r2SCAN+rVV10 run on LaMg2 (110) deposited on ZnTe (110) finished: shortest film–substrate distance = 2.63 angstrom, interfacial dipole energy = -1.05 eV
r2SCAN+rVV10 run on Zr (10-10) deposited on Ag3PS4 (110) finished: shortest film–substrate distance = 2.43 angstrom, interfacial dipole energy = -1.04 eV